Calculated properties

a-Si:H supercell of composition H12Si108 (hydrogen atomic fraction 10%), one Ne atom, one cell's permeation bottleneck, inside a ring of 8 Si, center 1.15 Å from the nearest original glass atom position, tightest contact 2.02 Å from Ne to H by r²SCAN+rVV10 (remark: a learned potential made the glass; the top is approximate, as no saddle converged) → hop length 6.7 Å, maximum displacement of any glass atom between the initial and final states of the hop 0.8 Å, energy barrier for that single jump from its higher-energy side at coarser settings 0.10 eV, activation energy for that single hop out of the deeper well (coarser computational settings) 2.30 eV
gas-phase dissociative electron attachment e⁻ + Si(NMe2)(OMe)3 → Si(NMe2)(OMe)2 + OCH3⁻ by PBE0-D3(BJ)//ωB97X-D3(BJ) (remark: not checked against measurements) → thermodynamic energy threshold E_thr at 0 K 3.57 eV
α-quartz SiO2 (space group P3221), interstitial Li, net spin 1 μB at charge 0 and 0 μB at charge -1 by HISS (remark: one charge is never the lowest (negative U)) → ΔQ (0/-1) 11.66 amu^½ Å, peak atomic displacement for the 0/-1 charge-state pair 1.47 Å
SnCl2 + N2H4 → Sn(NH2NH)Cl + HCl (gas-phase protonolysis) by collision-limit rate theory on PBE0-D3(BJ)//ωB97X-D3(BJ) (remark: the same calculation in ωB97M-V missed its lab check on rates; no saddle was found, and the real rate may be far lower) → log10 of an upper limit on the rate constant (cm³ molecule⁻¹ s⁻¹) at 100 °C in the high-pressure limit -20.8, log10 of an upper limit on the rate constant (cm³ molecule⁻¹ s⁻¹) at 200 °C in the high-pressure limit -18.5, log10 of an upper limit on the rate constant (cm³ molecule⁻¹ s⁻¹) at 300 °C in the high-pressure limit -17.0, log10 of an upper limit on the rate constant (cm³ molecule⁻¹ s⁻¹) at 400 °C in the high-pressure limit -15.9
a free-standing (211) film of 5 cation layers cut from antipolar orthorhombic (Pbca) HfO2, indexed on a 10.0 × 5.2 × 5.0 Å cell, at +1.5% biaxial strain, bare by PBEsol on r²SCAN+rVV10 geometries (remark: not checked against measurements) → γ_surf (mean of both faces, relative to the equally strained crystal) 1.37 J m-2, energy relative to the unstrained bulk monoclinic (P21/c) phase 452.9 meV per cation, relative energy of the identically strained bulk counterpart (unstrained monoclinic P21/c bulk taken as zero) 60.1 meV per cation, absolute vacuum-level difference between the two surfaces 0.00 eV
gallium zinc oxide (amorphous, 2 Ga per 1 Zn), H on metal at an O vacancy holding one H (charge +1) by HSE06 on r²SCAN geometries (remark: such values missed their lab check, which had only other elements; a learned potential made the glass; some sites include a lasting rearrangement of the glass) → unsigned quadrupolar coupling C_Q of the ²H nucleus, average of 6 sites 0.075 MHz, lowest absolute value of C_Q(²H) across 6 sites 0.057 MHz, ²H quadrupole coupling e²qQ/h (C_Q), largest magnitude among 6 sites 0.098 MHz, SD (1σ) of abs(C_Q) for ²H over 6 sites 0.014 MHz
ZrF4⁻ + C2H4 channel of dissociative attachment to ZrF4(C2H4) in the gas phase by ωB97M-V//ωB97X-D3(BJ) (remark: not checked against measurements) → thermodynamic energy threshold E_thr at 0 K -0.22 eV
4H-SiC (space group P63mc), Hf on C's site, on the 2b site with 4 Si neighbours at a mean 1.88 Å by DD-RSH-CAM → q_max (stable charge states) 3 e, lowest charge state that is stable -1 e
dissociation of adsorbed POF3 into adsorbed PF3 and O on Mo(110) by optB88-vdW//rev-vdW-DF2 (remark: the same calculation in rev-vdW-DF2 missed its lab check) → reaction barrier measured from the adsorbed reactant 0.05 eV, saddle-point energy with respect to the gaseous reactant -1.74 eV
intermetallic Al3Nb (space group #139), substitutional Cl (Cl_Nb) in the off-centre configuration, Al3Ti-type structure by r2SCAN → defect relaxation volume (256-site supercell) 9.8 Å^3, distance from the point-defect atom to the closest aluminum atom 2.43 Å, distance of the Cl defect atom from the centre of its site 1.01 Å, Bader charge on the Cl point-defect atom -1.31 e
pair of neutral Sc and Zn atoms in vacuum, lowest state identified, atoms colliding head-on, vs. initial relative kinetic energy by scalar-relativistic r²SCAN (remark: not checked against measurements) → distance of closest approach at 1 eV 2.068 Å, distance of closest approach at 3 eV 1.843 Å, distance of closest approach at 10 eV 1.534 Å, distance of closest approach at 30 eV 1.248 Å, distance of closest approach at 100 eV 0.964 Å, distance of closest approach at 300 eV 0.724 Å
the reaction CH3C(CH3)NC(CH3)(O)O* → CH3C(CH3)N* + CH3C(O)O* on Cu(111) by harmonic transition-state theory on r²SCAN+rVV10//rev-vdW-DF2 (remark: the same calculation in rev-vdW-DF2 missed its lab check on barriers) → log10 kf(200 °C) in s⁻¹ 10.1, log10 kf(300 °C) in s⁻¹ 10.6, log10 kf(400 °C) in s⁻¹ 10.9, log10 of the site-normalized backward rate constant in s⁻¹ at unit coverages, 300 °C -3.8